V_O + N near the interface of a-HfO2 on a-InGa3Zn2O8, in the amorphous InGa3Zn2O8, 1.4 Å away from interface 1 / HSE06 (remark: one site in one model; this method missed its lab check) / 14N isotropic hyperfine interaction at the main spin-bearing atom, charge state +2: 31.8 MHz
Hf1 O4 Zr1 (Pc), Ge incorporated on the Hf sublattice, net spin moment: 1 μB for charge +1, 0 μB for charge 0 / DD-r2SCAN (remark: the host itself traps this carrier about as well) / (+/0) defect level above the top of the valence band: 1.09 eV / (+/0) defect level below the bottom of the conduction band: 5.24 eV
oxygen vacancy in amorphous indium–magnesium–zinc oxide (In:Mg:Zn atomic ratio 3:1:2), electron chemical potential at the CBM, 11 sampled sites that can bind excess electrons / HSE06 (remark: a learned potential made the glass; not checked against measurements) / percentage of sites whose stable charge state is +2: 91 % / percentage of sites whose stable charge state is 0: 9 %
h-BN-like GaN with 33.3% Lu substitution on the cation sublattice, layers constrained to be planar, in-plane lattice fixed to that of wurtzite (0001) at +1% biaxial strain, one Ga32Lu16N48 special quasirandom structure / PBEsol (remark: not checked against measurements) / a-axis lattice constant: 3.393 angstrom / unit-cell edge c: 4.905 angstrom
amorphous In-Ga oxide (In:Ga = 2:1), O atom (bonded to 2 In and 1 Ga; 2.74 Å from the defect) at an O vacancy (charge +2; the missing O was bonded to 2 In and 1 Ga; nearest metals In at 2.2 Å, In at 2.2 Å, Ga at 2.9 Å, In at 3.1 Å and Ga at 3.2 Å) / r2SCAN (remark: not checked against measurements; a learned potential made the glass; without the cell's charged background, about 0.2 eV higher per unit of positive charge; with the core hole its sign may differ) / O 1s binding energy shift in the initial-state approximation, relative to the O mean in the pristine film: 0.18 eV / ΔEB(O 1s, initial state) with respect to the same site in the defect-free cell: 0.09 eV
a shorted capacitor of wurtzite Al0.75Y0.25N (0001) between Co(0001) electrodes, 8 cation planes thick, ordered alloy with zigzag chains of the rarer cation, hcp Co strained to fit the film, abrupt single-domain model, at the interface that the polarization points away from / r2SCAN+rVV10 (remark: not checked against measurements) / interlayer spacing between the last cation layer of the film and the first electrode layer: 2.43 angstrom / first-layer buckling of the electrode: 0.24 angstrom / Bader charge per unit area of the electrode half nearer the interface: 2.83 e/nm² / mean magnetic moment in the electrode's first plane: 1.86 μB / mean Bader charge q_Bader of the film's outermost N: -2.01 e / maximum protrusion of film nitrogen beyond the film's outermost cations: 0.84 angstrom
Si(100)-(2×1), with one Br on each dimer atom, surface Br atom (bonded to Al of the adsorbate; 2.7 Å above the adsorbate-free surface's top heavy atom) beside reacted AlMe3 (split into C2H6AlBr (with Br from the slab, with no bond to the surface) and CH3 (on Si)), coverage 0.85 per nm² / r2SCAN ΔSCF on r2SCAN+rVV10 geometries (remark: its lab check passed, but had no case like this; other products may be lower) / Br 3d5/2 core ionization energy (relative to the vacuum level of the surface with no adsorbate, calibrated using one experimental peak): 74.35 eV
Ir(111) slab with a p(2×2) array of O adatoms in threefold fcc positions (¼ monolayer), C atom (bonded to 3 H and N; C-N 1.45 Å) of intact adsorbed AlH3(NMe3), adsorption density 0.98 nm⁻² / RPBE ΔSCF on r2SCAN+rVV10 geometries (remark: its lab check passed, but had no case like this; at best metastable, as a reacted form is lower) / C 1s BE (vs. EF, one-point calibration to experiment): 284.38 eV
wurtzite Zn0.67Mg0.33O doped with La (4.17% of cation sites), charge-compensated by cation vacancies (2.08% of cation sites), unstressed, disorder represented by a single Zn29Mg16La2O48 quasirandom cell / LDA (remark: not checked against measurements) / longitudinal acoustic velocity along c (open circuit): 6.39 km s⁻¹
ZrO2(001) (monoclinic, clean surface), Cl atom (bonded to 2 Zr of the surface) of reacted SiMe3Cl (split into C3H9Si (on O) and Cl (on Zr)), adsorption density 0.93 nm⁻² / r2SCAN ΔSCF on r2SCAN+rVV10 geometries (remark: its lab check passed, but had no case like this; the surface is metastable, as it has a lower form; other products may be lower) / Cl 2p3/2 core ionization energy (relative to the vacuum level of the surface with no adsorbate, calibrated using one experimental peak): 204.10 eV
the reaction CH3OH* → CH3O* + H* on Mo(110) precovered with 8.0 O per nm², 1.12 nm² cell / rev-vdW-DF2 (remark: not checked against measurements) / reaction energy for separately adsorbed reactants and products: -1.26 eV
p(2×2)-O on Ru(0001) at a quarter monolayer in hcp hollows, band of the antisymmetric deformation of CH3 bonded to Al (2 modes per cell) at the reacting site after the step AlMe3 → AlMe2* + Me*, 1.0 nm² surface cell / rev-vdW-DF2 (remark: not checked against measurements; the product may have lower forms) / surface-normal component of the infrared intensity per cell: 0.2 km/mol
the gas-phase reaction YCl3(NCMe) → YCl3 + MeCN, NCMe: acetonitrile / a collision-limit estimate on CCSD(T)//PBE0-D3(BJ) (remark: not checked against measurements) / upper bound on log10(k∞/s⁻¹) at 200 °C: 2.5
Sb-doped InGaZnO4 (R3m, 11.1% of Zn sites substituted, 1.4×10²¹ cm⁻³), Ga and Zn on separate crystal planes, periodically arranged neutral dopants, cell fixed to the undoped r2SCAN one, site point group m, spin-orbit interaction omitted / r2SCAN (remark: not checked against measurements; another form is close in energy, and other methods may prefer it) / calculated mean energy of the in-gap impurity band above the valence band maximum: 1.35 eV / calculated energy of the in-gap impurity band bottom with respect to the valence band edge: 0.94 eV / calculated highest energy of the in-gap dopant band relative to the VB edge: 1.44 eV / in-gap impurity band (IB) occupancy: 100 % / percentage antimony character of the dopant-induced band in the gap: 29 % / combined contribution of the sites adjacent to the Sb dopant to the in-gap defect band: 48 %
Ni (Fm-3m), self-supporting film (orientation (111), thickness 1.8 nm), number of atomic layers N = 9 / r2SCAN on rescaled PBEsol geometries (remark: this method missed its lab check on elements' work functions) / work function: 4.86 eV
reaction HN(CH3)2* → N(CH3)2* + H* on Al-terminated γ-TiAl(110) precovered with 8.8 C per nm², supercell area of 1.37 nm² / harmonic transition-state theory on r2SCAN+rVV10//rev-vdW-DF2 (remark: the same calculation in rev-vdW-DF2 missed its lab check on clean surfaces' barriers; the surface itself rearranges; the layer rearranges into a lower form than its reference; the layer has a lower arrangement that the search missed; counts from the reactant's rearranged layer; may include a further rebuilding of the surface; the layer is metastable; the slab's lower magnetic state isn't used) / log10 kf(200 °C) in s⁻¹: 10.1 / log10 kf(300 °C) in s⁻¹: 10.6 / log10 kf(400 °C) in s⁻¹: 11.0
free-standing (011) slab of polar orthorhombic (Pca21) HfO2 with 8 cation layers, polar axis along c, 4 H2O adsorbed on each surface and 1 H⁺ transferred from the positive to the negative surface per 37 Å² cell / r2SCAN+rVV10 (remark: not checked against measurements) / interlayer relaxation between cation layers 4 and 5 relative to the bulk (numbered from the positive polar surface): 0.7 % / interlayer relaxation between cation layers 5 and 6 relative to the bulk (numbered from the positive polar surface): -0.5 % / interlayer relaxation between cation layers 6 and 7 relative to the bulk (numbered from the positive polar surface): 1.4 %
amorphous In-Ga-Zn oxide (In:Ga:Zn = 1:4:1), O atom (bonded to 1 In, 1 Ga and 1 Zn; 3.70 Å from the defect) at an O vacancy with one H 2.6 Å away (charge -1; as H on metal; the missing O was bonded to 1 In and 2 Ga; the metals nearest to the vacant site are Ga at 1.4 Å, In at 1.9 Å, Ga at 2.1 Å, Zn at 3.1 Å and Ga at 3.4 Å) / HSE06 on r2SCAN geometries (remark: such values missed their lab check; a learned potential made the glass; metals trap two of the electrons, and in HSE06 such forms are almost never as stable as charge +1) / ¹⁷O quadrupolar coupling constant C_Q: 5.71 MHz
bare Ta(110), Cl atom (in BCl; bonded to B) of reacted BCl3 (split into BCl (on Ta) and 2 × Cl (on Ta)), coverage 0.81 per nm² / RPBE ΔSCF on r2SCAN+rVV10 geometries (remark: its lab check passed, but had no case like this; other products may be lower) / Cl 2p3/2 BE (vs. EF, one-point calibration to experiment): 198.56 eV
Mn/Fe(100) (single adatom) / r2SCAN+rVV10 (remark: this method missed its lab check on barriers; functionals disagree on its spin) / adatom migration barrier for hopping in the most favorable direction: 0.407 eV / surface exchange barrier: 0.840 eV
SiO2(101) surface (α-cristobalite) bearing 4.9 OH/nm² as single silanols, reaction O-H* + VCl4 → O-VCl3* + HCl (first ligand exchange), 1.63 nm² supercell / r2SCAN+rVV10 / zero-point energy correction to the activation energy from the adsorbed state: -0.11 eV / change in the transition-state energy on including ZPE, versus separated reactants: -0.07 eV / zero-point correction to E_ads before reaction: 0.04 eV / ZPE correction to the reaction energy, separated reactants → separated products: -0.12 eV
amorphous Ga2O3, Ga atom (neighbours O at 1.91, 1.91, 1.95, 1.96, 1.98 and 2.29 Å; nearest metal Ga at 2.88 Å; 2.48 Å from the defect) at interstitial H (charge +1; as a hydroxyl; nearest metals Ga at 2.4 Å, Ga at 2.5 Å, Ga at 2.5 Å, Ga at 2.6 Å and Ga at 3.0 Å) / r2SCAN (remark: such values missed their lab check; a learned potential made the glass) / ⁷¹Ga quadrupolar coupling constant C_Q: 11.4 MHz / electric field gradient asymmetry parameter: 0.69
thermal ALD of Mo3Si on Si-terminated Mo3Si(110) from MoH2Cp2, then SiCl4, then H2, doses: 10 Pa for 2 s then 100 Pa for 10 s then 100 Pa for 10 s, with 5 s purges / a mean-field microkinetic model on RPBE//rev-vdW-DF2 (worse than guessing on published processes) (remark: this model missed its lab check; growth from the precursor alone may be false; the model has no sink for the precursor's carbon, so any that stays limits growth; some by-products' volatility is assumed; no growth of Mo3Si; that may be false, as this functional puts deposition too far uphill) / net Mo growth per cycle at 100 °C: 0.00 atoms/nm² / net Si growth per cycle at 100 °C: 0.00 atoms/nm²
oxidative attack of H2O2 on the Ga–P bond of the Ga(OH)2(H2O)–PH2 cluster model of GaP in water, stepwise oxidation mechanism, +1 explicit H2O, 1 M etchant / ωB97M-V/SMD//B3LYP-D4 (remark: this method missed its lab check; includes the metal's uptake of water; the metal may hold too few waters) / Gibbs free energy of the reactant complex relative to the separated reactants at 25 °C: 4.5 kJ mol⁻¹ / free energy of the Ga–O bond-forming transition state TS1 relative to the isolated reactants at 25 °C: 32.2 kJ mol⁻¹ / relative free energy ΔG of IM1 at 25 °C (bond still intact, new ligand other than water at the metal centre, separated reactants taken as zero): 21.2 kJ mol⁻¹ / ΔG‡ of TS2 (3 H transfers) measured from the separated reactants at 25 °C: 78.7 kJ mol⁻¹ / ΔG(IM2) relative to isolated reactants (bond unbroken, new metal-bound group other than H₂O, T = 25 °C): 23.9 kJ mol⁻¹ / relative Gibbs energy of the post-reaction complex (25 °C, separated reactants as zero): -344.3 kJ mol⁻¹
bare (100) face of TiN, Si atom (bonded to 2 Cl, and to N and Ti of the surface) of intact adsorbed SiCl2, adsorption density 0.86 nm⁻² / r2SCAN ΔSCF on r2SCAN+rVV10 geometries (remark: its lab check passed, but had no case like this) / Si 2p3/2 BE (vs. EF, one-point calibration to experiment): 101.18 eV
interstitial Ti in amorphous Al3O3N, charge 0 e, most stable site in each amorphous cell, cell-averaged / PBEsol on r2SCAN geometries (remark: not checked against measurements; a learned potential made the glass) / solution energy with respect to elemental bulk Ti: 2.13 eV / solution energy relative to an isolated Ti atom: -3.69 eV
unpassivated Pt(111) surface, reaction Hf(NMe2)4 → Hf(NMe2)3* + NMe2* (dissociative adsorption), 1.07 nm² supercell / r2SCAN+rVV10 (remark: this method missed its lab check on barriers; a higher saddle may lie on the way; crowded by its periodic images; its electronic state is in doubt; the saddle covers only a later part of the step; the saddle covers only part of the step) / activation energy for the back reaction: 0.06 eV
Al8 As7 Sb1 (F-43m), H interstitial, atomically ordered alloy / DD-RSH-CAM (remark: a lower state may be missing; this method missed its lab check) / most positive stable charge: 1 e / lowest stable charge state: -1 e
initially bare VN(100), after replacing 3.0 N per nm² by 3 Cl each, removal of one surface atom as VCl4(g), 0.67 nm² cell / r2SCAN+rVV10 (remark: not checked against measurements; a rebuilt layer, which a real surface needn't reach; an upper bound; its electronic state is in doubt) / lowest-energy removal cost among the sites examined, any ligands taken off the surface: 3.68 eV
N1 Ta2 (P-31m), In diffusion by exchange with a vacancy, substitutional on the Ta site, paired with V_Ta / r2SCAN (remark: not checked against measurements) / impurity–vacancy binding energy (positive if attractive): 0.44 eV
C2 Si1 Ti3 (P6_3/mmc), Cr hopping between interstitial positions / PBEsol on r2SCAN geometries (remark: not checked against measurements) / migration barrier within the (001) plane: 1.08 eV / upper bound on the migration barrier for three-dimensional diffusion: 5.68 eV / formation energy of the highest transition state for Cr migration, referenced to bulk Cr: 3.10 eV
hexagonal La2O3, Zn incorporated on the La sublattice, charge -2, spin 1/2, about Cs symmetry, nucleus: La with 7 O at 2.38 to 2.82 Å, 3.73 Å from the atom with the most spin, mean of 3 alike / HSE06 (remark: this charge is never the stable one) / site spin magnetisation (Voronoi-cell integration): 0.036 electrons / s-projected spin magnetization within the atom's PAW sphere: 0.001 electrons / p-projected spin magnetization within the atom's PAW sphere: 0.002 electrons / atomic d spin population ρd (PAW sphere): 0.010 electrons / f component of the site's PAW-sphere spin magnetisation: 0.003 electrons